Calculated properties

Task: estimate the r2SCAN, against HSE06's band edges result for N substituting for Se in Al2InBeAsSe4 [#1].
Answer: defect acceptor level above the valence band edge 0.68 eV and energy separation between the deepest defect level and the nearest band edge 0.68 eV

Q: What does a hydrogen-like model (on r2SCAN's band mass) give for Cu substituting for Zn in ZnHoPO [#166] (remark: a hydrogen-like estimate; 4f levels left out)?
A: The defect acceptor level above the valence band edge is 0.02 eV and the energy separation between the deepest defect level and the nearest band edge is 0.02 eV.

Task: estimate the r2SCAN+rVV10, against HSE06's band edges result for As substituting for Se in Be3CdSe4 [#31].
Answer: defect acceptor level above the valence band edge 1.18 eV, energy separation between the deepest defect level and the nearest band edge 1.18 eV, acceptor PL peak energy 2.07 eV and classical carrier capture barrier ΔE_b 3.20 eV

Q: What does r2SCAN+rVV10, against HSE06's band edges give for B substituting for C in 4H-SiC?
A: The defect acceptor level above the valence band edge is 0.86 eV, the energy separation between the deepest defect level and the nearest band edge is 0.86 eV, the acceptor PL peak energy is 2.07 eV and the classical carrier capture barrier ΔE_b is 4.86 eV.

Q: What does r2SCAN, against HSE06's band edges give for Te substituting for I in Sr3SbI3 [#214]?
A: The defect acceptor level above the valence band edge is 0.71 eV, the energy separation between the deepest defect level and the nearest band edge is 0.71 eV, the acceptor PL peak energy is 1.18 eV and the classical carrier capture barrier ΔE_b is 0.85 eV.

Task: estimate the r2SCAN+rVV10, against HSE06's band edges result for Be substituting for Al in Al2MgTe2S2 [#166].
Answer: defect acceptor level above the valence band edge 0.72 eV, energy separation between the deepest defect level and the nearest band edge 0.72 eV, acceptor PL peak energy 2.01 eV and classical carrier capture barrier ΔE_b 3.08 eV

Q: What does a hydrogen-like model (on r2SCAN+rVV10's band mass) give for an interstitial H atom in Ag2SrSiSe4 [#23] (remark: a hydrogen-like estimate)?
A: The defect acceptor level above the valence band edge is 0.03 eV and the energy separation between the deepest defect level and the nearest band edge is 0.03 eV.

Task: estimate the r2SCAN, against HSE06's band edges result for Li substituting for Mg in Mg2K2Te3 [#67].
Answer: defect acceptor level above the valence band edge 0.89 eV, energy separation between the deepest defect level and the nearest band edge 0.89 eV, acceptor PL peak energy 1.52 eV and classical carrier capture barrier ΔE_b 1.28 eV

Task: estimate the r2SCAN, against HSE06's band edges result for Li substituting for Mg in Mg3P2 [#137].
Answer: defect acceptor level above the valence band edge 0.62 eV, energy separation between the deepest defect level and the nearest band edge 0.62 eV, acceptor PL peak energy 1.16 eV and classical carrier capture barrier ΔE_b 1.01 eV

Task: estimate the a hydrogen-like model (on r2SCAN's band mass) result for an Ag vacancy in InSc2Au2AgO6 [#12] (remark: a hydrogen-like estimate).
Answer: defect acceptor level above the valence band edge 0.12 eV and energy separation between the deepest defect level and the nearest band edge 0.12 eV

Task: estimate the r2SCAN+rVV10, against HSE06's band edges result for Sb substituting for Te in wurtzite CdTe.
Answer: defect acceptor level above the valence band edge 0.50 eV and energy separation between the deepest defect level and the nearest band edge 0.50 eV

Task: estimate the r2SCAN+rVV10, against HSE06's band edges result for N substituting for O in Ta2Sn2O7 [#15].
Answer: defect acceptor level above the valence band edge 0.74 eV and energy separation between the deepest defect level and the nearest band edge 0.74 eV

Q: What does a hydrogen-like model (on r2SCAN's band mass) give for Na substituting for Zn in InZn2LiTe4 [#82] (remark: a hydrogen-like estimate)?
A: The defect acceptor level above the valence band edge is 0.08 eV and the energy separation between the deepest defect level and the nearest band edge is 0.08 eV.

Q: What does r2SCAN+rVV10, against HSE06's band edges give for antisite Li on the Mg sublattice in Mg2CuLiRb2Te4 [#21]?
A: The defect acceptor level above the valence band edge is 0.65 eV and the energy separation between the deepest defect level and the nearest band edge is 0.65 eV.

Task: estimate the r2SCAN+rVV10, against HSE06's band edges result for In substituting for Sn in IrSnBr5 [#4] (remark: relaxed again to a volume 8% smaller than its try's).
Answer: defect acceptor level above the valence band edge 1.04 eV, energy separation between the deepest defect level and the nearest band edge 1.04 eV, acceptor PL peak energy 1.74 eV and classical carrier capture barrier ΔE_b 6.07 eV

Q: What does r2SCAN+rVV10, against HSE06's band edges give for an interstitial H atom in VAg3Te4 [#215]?
A: The defect acceptor level above the valence band edge is 0.46 eV, the energy separation between the deepest defect level and the nearest band edge is 0.46 eV and the formation energy of H_i⁺ at the VBM is 1.65 eV.

Task: estimate the r2SCAN, against HSE06's band edges result for As on Se's site in NaLaSe2 [C2/m].
Answer: defect acceptor level above the valence band edge 0.47 eV and energy separation between the deepest defect level and the nearest band edge 0.47 eV

Q: What does r2SCAN, against HSE06's band edges give for Be substituting for B in YInB2O6 [#148]?
A: The defect acceptor level above the valence band edge is 1.56 eV and the energy separation between the deepest defect level and the nearest band edge is 1.56 eV.

Task: estimate the r2SCAN, against HSE06's band edges result for N on Se's site in Mg4Cd3Se2S5 [I-4m2].
Answer: defect acceptor level above the valence band edge 0.64 eV and energy separation between the deepest defect level and the nearest band edge 0.64 eV

Q: What does r2SCAN, against HSE06's band edges give for Ge substituting for As in AlRbAs2S5 [#1]?
A: The defect acceptor level above the valence band edge is 1.45 eV and the energy separation between the deepest defect level and the nearest band edge is 1.20 eV.

Q: What does r2SCAN+rVV10, against HSE06's band edges give for P substituting for S in BeCdS2 [#33]?
A: The defect acceptor level above the valence band edge is 1.38 eV, the energy separation between the deepest defect level and the nearest band edge is 1.38 eV, the acceptor PL peak energy is 1.92 eV and the classical carrier capture barrier ΔE_b is 2.73 eV.

Task: estimate the r2SCAN+rVV10, against HSE06's band edges result for Na on Cd's site in Cd4ZnS5 [R3m] (remark: with a trapped carrier that spread in a larger cell).
Answer: defect acceptor level above the valence band edge 0.49 eV and energy separation between the deepest defect level and the nearest band edge 0.49 eV

Q: What does r2SCAN, against HSE06's band edges give for Na substituting for Sr in BiSr4Se2I [#139]?
A: The defect acceptor level above the valence band edge is 0.23 eV, the energy separation between the deepest defect level and the nearest band edge is 0.23 eV and the defect emission peak energy is 0.95 eV.

Q: What does a hydrogen-like model (on r2SCAN's band mass) give for an interstitial H atom in Nb2Sr2SiO7 [#29] (remark: a hydrogen-like estimate)?
A: The defect acceptor level above the valence band edge is 0.07 eV and the energy separation between the deepest defect level and the nearest band edge is 0.07 eV.